Relaxed structures from a DFT study of these cases:
- N on O's site with added H near the interface of amorphous HfO2 on amorphous InGaZn4O7
- N on O's site near the interface of amorphous HfO2 on amorphous InGaZn4O7

They can include metastable forms and reference structures, such as a clean host or a free molecule. Learned potentials proposed many of the starting structures, and made any amorphous part.

A periodic cell (Ga11HHf40In11NO156Zn44, charge +6), relaxed in r2SCAN:
264
Lattice="11 0 0 0 11 0 0 0 26.5684" pbc="T T T"
O 4.422 8.646 0.105
O 10.922 7.198 0.604
O 2.946 6.549 0.653
In 1.578 2.62 0.776
O 6.788 9.04 0.924
O 9.73 9.588 0.916
Zn 0.166 10.89 1.048
Zn 7.323 7.175 1.143
O 6.174 5.598 1.288
Zn 2.873 8.441 1.401
O 1.895 10.052 1.352
O 5.204 0.052 1.516
Zn 5.878 1.883 1.46
O 1.37 4.539 1.469
In 7.991 10.604 1.58
Zn 4.408 6.008 1.933
O 10.909 1.673 1.959
Zn 3.342 0.127 2.103
O 7.804 1.544 2.239
Zn 10.161 8.02 2.224
O 2.665 1.932 2.43
Zn 5.567 9.251 2.513
O 5.408 3.32 2.635
O 8.929 4.195 2.607
Ga 9.329 2.43 2.692
Zn 6.958 4.418 2.66
O 8.421 7.302 2.808
O 4.316 7.852 2.805
Zn 1.484 5.188 3.253
O 3.457 5.486 3.634
O 7.084 10.032 3.599
Zn 1.001 1.885 3.658
O 0.123 6.502 3.678
In 3.743 3.249 3.776
O 10.298 9.174 3.942
O 4.012 10.558 3.944
In 9.086 5.718 4.094
Zn 5.776 0.268 4.388
O 9.954 1.899 4.442
Ga 3.72 7.17 4.447
Zn 8.214 8.69 4.411
O 1.734 3.535 4.471
O 7.143 4.879 4.608
O 2.227 8.344 4.571
Zn 10.152 10.973 4.639
Ga 0.44 7.938 4.786
O 1.31 0.33 5.041
O 5.032 2.055 5.07
Ga 2.757 10.052 5.12
Zn 6.387 3.361 5.421
O 8.252 7.226 5.694
O 10.014 4.929 5.874
O 4.941 7.267 5.852
Zn 9.52 3.034 6.033
Zn 1.009 4.623 5.968
Zn 6.601 6.131 6.051
O 8.945 10.469 6.086
O 5.987 10.813 6.403
O 2.22 6.009 6.501
Ga 1.226 1.321 6.611
O 0.071 7.919 6.584
Zn 4.706 1.316 6.821
O 7.742 2.409 6.768
Zn 5.347 8.963 6.81
O 3.336 9.53 6.836
Ga 7.662 0.496 6.866
O 5.406 4.501 6.855
O 0.38 2.889 6.951
Zn 3.986 5.722 7.149
In 9.439 6.528 7.31
Zn 10.146 9.529 7.277
O 2.881 1.151 7.433
Zn 1.849 7.536 7.63
O 0.351 0.076 7.714
O 7.616 5.526 8.099
In 6.562 3.665 8.426
Ga 2.683 10.41 8.38
O 6.362 8.317 8.45
O 5.229 2.009 8.639
O 7.71 0.21 8.693
Zn 0.531 3.828 8.683
O 10.666 5.551 8.727
O 9.459 8.37 8.742
O 3.695 6.812 8.867
O 1.674 8.933 8.982
Zn 3.331 2.27 9.233
O 2.355 3.885 9.288
Ga 0.3 0.789 9.402
Zn 4.643 8.355 9.536
O 4.265 10.256 9.565
Zn 5.87 0.525 9.696
O 10.418 2.38 9.714
In 6.667 6.457 9.714
In 7.782 9.311 9.774
O 2.07 0.739 9.856
Zn 8.585 1.458 9.892
O 5.402 4.761 10.171
In 10.998 8.833 10.254
In 3.325 5.394 10.354
Ga 10.235 5.912 10.439
O 10.136 10.794 10.382
O 7.434 2.961 10.477
O 8.401 6.073 10.938
O 6.042 8.068 11.035
O 7.133 0.032 11.158
O 0.534 7.017 11.16
O 4.134 1.827 11.373
Zn 5.601 3.195 11.418
In 3.297 10.825 11.393
O 8.968 8.72 11.46
Zn 10.997 2.655 11.552
Zn 8.446 4.209 11.563
O 10.455 4.469 11.604
O 1.571 9.75 11.929
O 2.431 4.54 12.127
O 3.778 6.842 12.071
Zn 2.146 7.935 12.149
H 8.163 1.391 12.203
Zn 9.431 10.433 12.175
Zn 2.71 2.652 12.392
O 9.076 1.421 12.578
Zn 8.261 7.319 12.571
Ga 5.129 7.945 12.737
O 4.59 9.89 12.816
Zn 6.465 10.479 12.847
O 0.944 1.78 12.904
Zn 0.758 5.451 12.864
O 5.209 3.829 13.332
O 8.325 4.13 13.536
Zn 3.608 5.308 13.484
O 6.534 6.84 13.519
Zn 1.035 10.814 13.671
O 1.588 7.077 13.76
O 10.236 9.804 13.838
O 9.554 6.706 13.94
O 6.457 1.21 14.028
Zn 6.586 4.945 14.029
Ga 8.927 2.517 14.073
Zn 10.974 7.995 14.23
O 7.246 9.305 14.178
O 2.983 2.528 14.385
O 0.158 4.412 14.404
O 4.543 8.084 14.708
N 7.446 1.558 14.92
O 2.112 9.714 14.894
Zn 4.064 10.063 14.918
Hf 4.863 2.48 14.972
Hf 1.077 2.702 15.04
Hf 9.484 5.269 15.288
O 3.106 5.567 15.298
Hf 8.895 9.793 15.322
O 0.662 0.842 15.497
Hf 6.578 7.692 15.511
Hf 2.579 7.555 15.612
O 9.685 2.884 15.689
O 7.872 0.529 15.834
O 6.925 2.466 15.8
O 7.398 5.441 15.763
O 4.68 0.668 15.952
O 0.637 7.67 16.125
O 8.489 8.045 16.168
O 4.889 3.86 16.339
O 10.298 9.794 16.688
O 1.698 3.397 16.794
O 5.981 9.273 16.86
Hf 1.331 10.371 16.885
O 5.56 6.75 16.991
O 3.066 9.135 17.028
Hf 3.214 4.764 17.182
O 9.79 5.841 17.165
Hf 8.857 2.144 17.466
Hf 5.793 0.221 17.603
Hf 6.466 4.988 17.643
O 3.003 6.712 17.602
Hf 10.294 7.835 17.635
O 2.022 0.838 17.998
Hf 4.557 8.171 18.058
O 10.303 0.948 18.212
O 7.438 3.308 18.302
O 10.162 3.463 18.325
O 7.641 0.618 18.467
Hf 0.917 2.362 18.587
O 0.673 9.199 18.608
O 4.727 4.697 18.66
O 7.642 6.083 18.852
O 8.869 8.706 18.899
O 4.774 10.107 18.878
O 5.191 1.705 19.13
O 2.221 4.072 19.17
O 0.155 6.648 19.248
Hf 9.455 5.176 19.328
Hf 9.325 10.64 19.584
O 5.539 7.626 19.779
Hf 4.114 3.448 20.172
Hf 7.13 2.2 20.331
Hf 7.624 7.799 20.28
Hf 4.36 0.153 20.527
O 0.563 2.079 20.525
Hf 1.585 5.636 20.451
Hf 1.171 8.934 20.493
O 8.916 1.302 20.632
O 8.521 3.82 20.564
O 2.41 10.473 20.633
O 2.646 7.489 20.673
O 10.806 4.711 20.904
O 8.925 6.536 21.019
O 10.787 10.397 20.993
O 3.308 1.828 21.093
O 5.847 3.584 21.107
O 8.184 9.695 21.119
O 6.179 0.654 21.324
O 3.357 4.886 21.396
Hf 9.932 2.833 21.659
Hf 4.666 7.481 21.684
O 4.712 9.586 21.794
Hf 1.562 0.902 21.925
O 0.01 7.951 22.028
O 6.69 8.086 22.154
O 1.307 5.842 22.513
O 5.714 5.97 22.547
O 7.775 2.572 22.635
Hf 10.031 6.045 22.68
Hf 6.585 10.138 22.65
O 1.495 3.049 22.817
Hf 9.988 9.891 22.927
O 10.752 1.155 22.973
Hf 6.5 4.174 23.019
O 1.409 9.764 22.995
O 10.165 4.01 23.321
Hf 2.741 4.44 23.362
O 3.581 7.511 23.378
O 8.171 5.544 23.518
Hf 1.541 7.696 23.508
O 8.307 10.899 23.505
O 4.583 3.517 23.609
O 2.549 0.905 23.719
O 8.941 8.217 23.69
Hf 7.074 7.198 24.109
O 5.734 0.689 24.159
O 6.1 9.013 24.465
Hf 7.732 1.511 24.627
Hf 0.372 2.522 24.55
O 10.935 6.794 24.569
Hf 4.127 1.876 24.842
O 2.408 5.806 24.85
O 10.725 9.805 24.839
O 7.141 3.584 24.985
Hf 1.864 10.483 25.028
Zn 9.059 4.174 25.061
O 9.483 2.123 25.21
O 5.589 6.144 25.184
O 2.374 3.098 25.295
O 2.117 8.481 25.3
Hf 3.912 7.206 25.46
Hf 9.834 8.195 25.725
O 3.687 0.084 25.808
O 10.953 4.175 25.802
O 8.143 7.155 25.91
O 0.892 1.02 26.02
Hf 5.579 10.216 26.09
O 7.291 0.407 26.264
Zn 5.885 4.442 26.278
O 5.023 2.674 26.418
Hf 1.069 5.744 26.45

A periodic cell (Ga11HHf40In11NO156Zn44, charge +6), relaxed in r2SCAN:
264
Lattice="11 0 0 0 11 0 0 0 26.5684" pbc="T T T"
O 4.46 8.635 0.073
O 2.983 6.527 0.624
O 10.955 7.201 0.597
In 1.507 2.66 0.781
O 6.802 9.042 0.929
O 9.739 9.584 0.917
Zn 0.149 10.907 1.038
Zn 7.338 7.175 1.135
O 1.928 10.071 1.135
O 6.176 5.608 1.27
Zn 2.897 8.443 1.349
O 5.197 0.045 1.511
Zn 5.865 1.88 1.469
O 1.368 4.575 1.478
In 8 10.598 1.601
Zn 4.405 5.981 1.941
O 10.866 1.671 1.964
Zn 3.324 0.136 2.065
Zn 10.159 7.994 2.227
O 7.771 1.535 2.261
O 2.619 1.927 2.411
Zn 5.561 9.24 2.503
O 5.343 3.354 2.578
O 8.898 4.191 2.61
Ga 9.292 2.427 2.718
Zn 6.925 4.415 2.656
O 8.412 7.299 2.806
O 4.284 7.859 2.778
Zn 1.452 5.195 3.279
O 3.43 5.492 3.632
O 7.056 10.021 3.603
Zn 0.968 1.883 3.667
O 0.088 6.508 3.682
In 3.705 3.245 3.761
O 10.271 9.174 3.949
O 3.951 10.572 3.927
In 9.053 5.711 4.103
Zn 5.732 0.251 4.387
Ga 3.679 7.186 4.428
Zn 8.194 8.685 4.417
O 9.925 1.898 4.455
O 1.702 3.533 4.477
O 2.185 8.357 4.546
O 7.097 4.884 4.591
Zn 10.121 10.969 4.664
Ga 0.407 7.934 4.808
O 1.262 0.336 5.043
O 5.002 2.062 5.041
Ga 2.712 10.059 5.125
Zn 6.353 3.368 5.427
O 8.219 7.215 5.694
O 4.897 7.284 5.83
O 9.979 4.92 5.88
Zn 0.974 4.596 6.009
Zn 6.555 6.144 6.034
Zn 9.483 3.027 6.057
O 8.911 10.471 6.106
O 5.943 10.817 6.399
O 2.173 6.004 6.491
Ga 1.183 1.324 6.622
O 0.027 7.912 6.601
O 7.695 2.409 6.748
Zn 4.652 1.324 6.794
Zn 5.279 8.971 6.812
O 3.265 9.537 6.844
Ga 7.623 0.496 6.889
O 5.399 4.532 6.857
O 0.328 2.882 6.989
Zn 3.943 5.717 7.128
In 9.404 6.514 7.319
Zn 10.1 9.52 7.302
O 2.841 1.157 7.42
O 0.35 0.044 7.728
Zn 1.776 7.478 7.692
O 7.617 5.51 8.119
In 6.567 3.645 8.414
O 6.295 8.293 8.432
Ga 2.564 10.394 8.388
O 5.181 2.025 8.6
O 7.662 0.207 8.705
O 10.674 5.571 8.739
Zn 0.455 3.784 8.777
O 3.62 6.807 8.844
O 9.386 8.354 8.755
O 1.59 8.891 9.034
Zn 3.273 2.263 9.209
O 2.314 3.886 9.285
Ga 0.216 0.811 9.404
Zn 4.577 8.34 9.519
Zn 5.785 0.488 9.594
O 4.184 10.236 9.557
In 6.632 6.442 9.707
O 2.001 0.722 9.83
O 10.351 2.375 9.77
In 7.7 9.303 9.773
Zn 8.439 1.345 10.182
O 5.363 4.771 10.18
In 3.305 5.383 10.335
In 10.886 8.835 10.287
O 7.385 2.987 10.429
Ga 10.175 5.884 10.441
O 10.075 10.794 10.389
O 8.354 6.069 10.957
O 6.007 8.079 11.011
O 7.007 0.013 11.099
O 0.41 7.027 11.248
O 4.072 1.851 11.317
Zn 5.604 3.134 11.363
In 3.253 10.867 11.383
O 8.891 8.793 11.495
Zn 8.402 4.172 11.571
O 10.408 4.42 11.584
Zn 10.775 2.506 11.697
O 3.715 6.945 12.01
O 1.553 9.804 11.974
O 2.403 4.613 12.135
Zn 2.058 7.983 12.119
Zn 9.331 10.537 12.215
Zn 2.704 2.732 12.356
O 9.216 1.447 12.619
Zn 8.242 7.333 12.563
Ga 5.1 7.985 12.699
Zn 0.614 5.437 12.818
O 4.564 9.924 12.848
Zn 6.467 10.515 12.821
O 1.047 1.788 12.919
O 5.421 3.579 13.308
O 8.287 4.12 13.548
Zn 3.248 5.654 13.505
O 6.465 6.849 13.494
Zn 0.999 10.82 13.682
O 1.631 7.076 13.778
O 10.271 9.72 13.802
O 9.538 6.656 13.911
Ga 8.73 2.424 14.035
Zn 6.529 4.97 13.952
O 7.228 9.27 14.13
Zn 10.972 7.918 14.218
O 6.268 0.928 14.324
O 3.001 2.568 14.389
O 0.165 4.42 14.428
O 4.48 8.077 14.736
Hf 4.863 2.557 14.942
Zn 4.014 10.036 14.859
Hf 1.076 2.697 14.982
O 2.071 9.74 14.996
N 7.329 1.419 15.055
Hf 8.902 9.706 15.239
Hf 9.426 5.193 15.259
O 3.091 5.622 15.362
O 0.6 0.864 15.51
Hf 6.531 7.689 15.481
O 9.519 2.916 15.66
O 7.336 5.444 15.722
Hf 2.544 7.597 15.732
O 7.997 0.45 15.839
O 6.782 2.194 16.056
O 8.449 7.992 16.144
O 4.36 0.744 16.185
O 0.594 7.659 16.157
O 4.937 3.946 16.29
O 1.76 3.388 16.75
O 10.225 9.756 16.68
H 3.533 0.842 16.759
O 5.931 9.358 16.761
Hf 1.218 10.397 16.91
O 5.608 6.804 17.049
O 9.733 5.787 17.145
Hf 3.259 4.768 17.194
O 2.97 9.134 17.178
Hf 8.969 2.133 17.481
Hf 5.951 0.263 17.631
Hf 6.531 5.014 17.637
Hf 10.205 7.795 17.624
O 3.044 6.708 17.669
O 2.199 0.866 17.844
Hf 4.588 8.224 18.079
O 10.49 0.906 18.15
O 7.608 3.384 18.306
O 10.289 3.43 18.33
O 7.771 0.616 18.484
Hf 1.043 2.363 18.54
O 4.804 4.661 18.647
O 0.472 9.297 18.7
O 7.685 6.109 18.88
O 8.801 8.735 18.861
O 4.925 10.137 18.881
O 5.3 1.708 19.12
O 2.304 4.062 19.14
O 0.177 6.639 19.191
Hf 9.483 5.132 19.317
Hf 9.504 10.588 19.562
O 5.586 7.663 19.78
Hf 4.203 3.444 20.182
Hf 7.689 7.795 20.298
Hf 7.257 2.192 20.393
Hf 1.652 5.647 20.401
Hf 4.46 0.146 20.539
O 0.725 2.046 20.48
Hf 1.238 8.935 20.501
O 9.08 1.315 20.562
O 8.624 3.812 20.618
O 2.712 7.498 20.64
O 2.502 10.467 20.57
O 10.906 4.694 20.849
O 9.007 6.524 21.004
O 10.924 10.442 21.036
O 3.428 1.806 21.137
O 5.936 3.603 21.085
O 8.409 9.659 21.18
O 6.309 0.603 21.292
O 3.411 4.886 21.368
Hf 10.12 2.823 21.616
Hf 4.726 7.496 21.681
O 4.764 9.606 21.825
Hf 1.648 0.852 21.927
O 0.069 7.973 22.015
O 6.75 8.117 22.147
O 1.364 5.858 22.471
O 5.786 5.983 22.507
O 7.765 2.531 22.614
Hf 10.094 6.034 22.67
Hf 6.652 10.145 22.692
O 1.526 3.058 22.761
O 10.808 1.163 22.931
Hf 10.02 9.897 22.894
Hf 6.558 4.179 23.014
O 1.537 9.754 22.989
O 10.228 4.009 23.291
Hf 2.78 4.44 23.337
O 3.636 7.508 23.369
O 8.23 5.541 23.507
Hf 1.596 7.704 23.504
O 8.363 10.902 23.533
O 4.632 3.52 23.581
O 8.993 8.211 23.689
O 2.485 0.945 23.792
O 5.78 0.676 24.13
Hf 7.139 7.195 24.103
Hf 0.46 2.482 24.517
O 6.161 9.005 24.471
Hf 7.771 1.522 24.636
O 10.977 6.78 24.557
Hf 4.157 1.888 24.828
O 2.446 5.805 24.817
O 10.787 9.796 24.822
O 7.21 3.592 24.975
Zn 9.142 4.15 25.038
O 5.644 6.12 25.147
Hf 1.909 10.46 25.118
O 9.548 2.111 25.161
O 2.434 3.123 25.265
O 2.151 8.44 25.31
Hf 3.966 7.179 25.442
Hf 9.877 8.2 25.714
O 3.755 0.086 25.777
O 0.029 4.141 25.795
O 8.178 7.167 25.91
O 0.917 1.04 26.04
Hf 5.624 10.213 26.085
O 7.327 0.411 26.269
Zn 5.939 4.438 26.268
O 5.094 2.66 26.379
Hf 1.11 5.757 26.429

A periodic cell (Ga11HHf40In11NO156Zn44, charge +6), relaxed in r2SCAN:
264
Lattice="11 0 0 0 11 0 0 0 26.5684" pbc="T T T"
O 4.439 8.645 0.093
O 10.933 7.191 0.634
O 2.958 6.54 0.655
In 1.562 2.639 0.788
O 6.793 9.03 0.931
O 9.732 9.576 0.961
Zn 0.14 10.905 1.049
Zn 7.329 7.17 1.16
O 1.921 10.074 1.164
O 6.176 5.6 1.284
Zn 2.889 8.445 1.39
O 5.236 0.054 1.511
Zn 5.872 1.895 1.48
O 1.368 4.551 1.484
In 7.986 10.598 1.597
Zn 4.407 5.989 1.947
Zn 3.353 0.135 2.044
O 10.894 1.674 1.968
O 7.792 1.546 2.232
Zn 10.16 8.004 2.26
O 2.656 1.921 2.422
Zn 5.566 9.243 2.518
O 5.379 3.35 2.618
O 8.919 4.194 2.619
Ga 9.314 2.428 2.708
Zn 6.949 4.424 2.669
O 8.413 7.297 2.826
O 4.3 7.851 2.798
Zn 1.471 5.189 3.278
O 3.446 5.485 3.641
O 7.08 10.024 3.607
Zn 0.99 1.883 3.66
O 0.111 6.502 3.692
In 3.728 3.244 3.777
O 3.994 10.561 3.903
O 10.301 9.167 3.963
In 9.074 5.714 4.114
Zn 5.763 0.262 4.385
Zn 8.214 8.693 4.438
O 9.941 1.891 4.45
O 1.724 3.526 4.479
Ga 3.704 7.171 4.451
O 7.124 4.887 4.608
O 2.215 8.351 4.551
Zn 10.154 10.966 4.657
Ga 0.438 7.927 4.814
O 1.303 0.333 5.027
O 5.027 2.057 5.049
Ga 2.753 10.058 5.102
Zn 6.378 3.365 5.431
O 8.25 7.221 5.71
O 4.933 7.274 5.846
O 10.009 4.922 5.884
Zn 9.512 3.03 6.048
Zn 1.003 4.606 6.001
Zn 6.593 6.137 6.061
O 8.952 10.454 6.101
O 5.992 10.82 6.397
O 2.216 6.007 6.483
Ga 1.221 1.325 6.6
O 0.062 7.903 6.606
O 7.727 2.414 6.744
Zn 4.694 1.314 6.797
Zn 5.334 8.971 6.805
O 3.336 9.561 6.815
Ga 7.675 0.502 6.871
O 5.417 4.514 6.867
O 0.364 2.88 6.967
Zn 3.977 5.713 7.149
In 9.44 6.514 7.328
Zn 10.147 9.516 7.308
O 2.874 1.163 7.412
O 0.391 0.049 7.708
Zn 1.811 7.473 7.688
O 7.633 5.519 8.107
In 6.585 3.651 8.428
O 6.354 8.31 8.437
Ga 2.624 10.4 8.357
O 5.208 2.022 8.608
O 7.732 0.222 8.685
Zn 0.507 3.778 8.744
O 10.718 5.553 8.721
O 9.464 8.349 8.778
O 3.66 6.812 8.86
O 1.65 8.911 8.992
Zn 3.308 2.271 9.182
O 2.365 3.897 9.254
Ga 0.257 0.803 9.383
Zn 5.848 0.472 9.549
Zn 4.633 8.347 9.517
O 4.232 10.244 9.537
O 10.396 2.374 9.738
In 6.679 6.452 9.714
O 2.046 0.746 9.832
In 7.791 9.304 9.76
Zn 8.493 1.387 10.157
O 5.399 4.779 10.174
In 3.336 5.383 10.347
In 10.994 8.846 10.313
Ga 10.272 5.871 10.437
O 10.13 10.775 10.371
O 7.399 3.001 10.453
O 8.434 6.064 10.924
O 7.104 0.012 11.043
O 6.037 8.07 11.016
O 0.513 7.014 11.198
O 4.171 1.804 11.415
Zn 5.609 3.191 11.406
In 3.266 10.84 11.359
Zn 8.476 4.172 11.549
O 8.928 8.803 11.536
Zn 10.888 2.521 11.645
O 10.486 4.422 11.596
O 1.575 9.715 11.91
O 2.458 4.545 12.122
O 3.811 6.842 12.087
Zn 2.166 7.908 12.139
Zn 9.347 10.57 12.194
Zn 2.738 2.662 12.386
O 9.3 1.497 12.511
Zn 8.358 7.274 12.531
Ga 5.154 7.97 12.725
Zn 6.358 10.673 12.688
Zn 0.764 5.413 12.849
O 4.579 9.907 12.805
O 1.076 1.731 12.914
O 5.224 3.873 13.346
O 8.33 4.148 13.533
Zn 3.617 5.31 13.486
O 6.623 6.958 13.535
Zn 1.028 10.81 13.626
O 1.614 7.054 13.761
O 10.23 9.761 13.841
O 9.606 6.632 13.907
O 6.442 1.235 14.015
Ga 8.941 2.481 13.959
Zn 6.618 5.008 13.975
Zn 10.979 7.954 14.195
O 7.036 9.557 14.324
O 2.999 2.552 14.427
O 0.204 4.391 14.414
O 4.562 8.083 14.706
N 7.458 1.598 14.877
O 2.098 9.73 14.862
Zn 4.013 10.069 14.894
H 6.529 10.142 14.912
Hf 4.875 2.504 14.964
Hf 1.074 2.659 15.037
Hf 9.492 5.201 15.263
O 3.123 5.559 15.311
Hf 9.023 9.844 15.389
O 0.602 0.81 15.522
O 9.65 2.899 15.641
Hf 2.597 7.543 15.587
Hf 6.57 7.641 15.572
O 7.916 0.561 15.789
O 6.944 2.491 15.764
O 7.371 5.479 15.762
O 4.727 0.643 15.926
O 8.504 8.074 16.04
O 0.654 7.762 16.104
O 4.885 3.846 16.369
O 1.692 3.367 16.803
O 10.281 9.818 16.821
O 6 9.25 16.901
Hf 1.352 10.341 16.877
O 5.526 6.73 17.012
O 3.109 9.142 16.966
O 9.801 5.847 17.129
Hf 3.191 4.749 17.189
Hf 8.849 2.156 17.427
Hf 5.744 0.217 17.639
Hf 6.44 4.949 17.635
O 2.97 6.712 17.602
Hf 10.374 7.78 17.669
O 2.009 0.81 18
Hf 4.521 8.152 18.072
O 10.26 0.968 18.229
O 7.418 3.286 18.291
O 10.156 3.475 18.303
O 7.608 0.616 18.422
Hf 0.889 2.334 18.593
O 0.802 9.117 18.597
O 4.704 4.696 18.669
O 7.628 6.051 18.833
O 8.93 8.619 18.891
O 4.716 10.088 18.893
O 5.161 1.689 19.127
O 2.205 4.055 19.189
O 0.162 6.599 19.248
Hf 9.444 5.16 19.329
Hf 9.236 10.613 19.558
O 5.51 7.59 19.78
Hf 4.104 3.453 20.188
Hf 7.591 7.765 20.243
Hf 7.114 2.189 20.327
Hf 4.329 0.147 20.542
O 0.545 2.049 20.537
O 8.514 3.801 20.549
Hf 1.582 5.615 20.478
Hf 1.154 8.939 20.52
O 8.885 1.278 20.634
O 2.625 7.478 20.71
O 2.368 10.492 20.684
O 10.791 4.698 20.919
O 7.882 9.742 20.873
O 8.921 6.532 21.017
O 10.656 10.287 20.985
O 3.306 1.835 21.117
O 5.852 3.591 21.1
O 6.107 0.707 21.362
O 3.364 4.886 21.412
Hf 9.908 2.806 21.662
Hf 4.666 7.454 21.693
O 4.704 9.566 21.78
Hf 1.579 0.932 21.98
O 0.026 7.911 22.058
O 6.712 8.057 22.157
O 1.309 5.805 22.538
O 5.714 5.951 22.549
O 7.79 2.569 22.627
Hf 6.57 10.126 22.603
Hf 10.037 6.026 22.674
O 1.51 3.025 22.825
O 10.756 1.14 22.984
Hf 6.509 4.167 23.022
O 1.365 9.757 23.041
Hf 10.066 9.882 23.02
O 10.169 3.986 23.326
Hf 2.752 4.42 23.39
O 3.598 7.511 23.393
O 8.32 10.884 23.413
O 8.181 5.543 23.521
Hf 1.559 7.666 23.523
O 4.598 3.506 23.61
O 8.963 8.243 23.713
O 2.547 0.88 23.777
Hf 7.091 7.2 24.116
O 5.752 0.687 24.168
O 6.115 9.012 24.447
Hf 7.753 1.477 24.598
Hf 0.38 2.516 24.561
O 10.942 6.788 24.593
Hf 4.149 1.872 24.854
O 2.419 5.805 24.853
O 10.736 9.829 24.936
O 7.155 3.559 24.978
Zn 9.067 4.154 25.065
Hf 1.895 10.466 25.138
O 9.493 2.104 25.207
O 5.611 6.134 25.18
O 2.393 3.113 25.286
O 2.123 8.45 25.315
Hf 3.933 7.192 25.469
O 3.732 0.092 25.835
O 10.966 4.165 25.814
Hf 9.844 8.182 25.766
O 8.152 7.151 25.922
O 0.901 1.047 26.043
Hf 5.617 10.206 26.082
O 7.351 0.358 26.234
Zn 5.911 4.434 26.28
O 5.041 2.674 26.424
Hf 1.079 5.749 26.458
